We ran MACE-MPA-0 (machine-learned potential) on Ta3Nb4 in I4/mmm, No. 139 and found that its formation energy is 0.00 eV atom⁻¹.
We ran DFT (LDA) on VPd5 in Cmmm (remark: doubtful: it includes the strain energy of another functional's geometry) and found that its formation energy is -0.19 eV atom⁻¹.
When Ag2SnSbSe4 in P2/m is calculated with DFT-r2SCAN, the formation energy is -0.27 eV atom⁻¹.
When NbSBr2 in C2, No. 5 is calculated with DFT (LDA), the formation energy is -1.13 eV atom⁻¹.
When ordered CsTe0.75Se0.25 in Pm, No. 6 is calculated with revTPSS, the formation energy is -0.97 eV atom⁻¹.
We ran DFT-HSE06 on CaGa2Bi2 in P63/mmc, No. 194 and found that its formation energy is -0.36 eV atom⁻¹.
We ran PBE+U on KAgMnF4 in P4/mmm, No. 123 and found that its formation energy is -2.44 eV atom⁻¹.
We ran MACE-MPA-0 (machine-learned potential) on Lu3CuO6 in P-1, No. 2 and found that its formation energy is -3.03 eV atom⁻¹.